When orthorhombic Zn3Er [Pnma] is calculated with DFT (r2SCAN), the distance between nearest zinc atoms is 2.54 Å and the nearest-neighbour bond length d(Er–Zn) is 2.94 Å.

We ran DFT (r2SCAN) on tetragonal Zn4LaGe3 [P4/mmm] and found that its distance between nearest germanium atoms is 2.45 Å, its nearest-neighbour bond length d(Zn–Ge) is 2.56 Å and its nearest-neighbour bond length d(La–Zn) is 3.34 Å.

When tetragonal MoCs2Br2Cl4 [I4/mmm] is calculated with r2SCAN+U+rVV10, the nearest-neighbour bond length d(Mo–Cl) is 2.39 Å, the nearest-neighbour bond length d(Mo–Br) is 2.59 Å and the nearest-neighbour bond length d(Cs–Br) is 3.66 Å.

We ran DFT (r2SCAN) on rhombohedral Sc8CP3Se4 [R-3m] and found that its nearest-neighbour bond length d(Sc–C) is 2.41 Å, its nearest-neighbour bond length d(Sc–P) is 2.58 Å and its nearest-neighbour bond length d(Sc–Se) is 2.74 Å.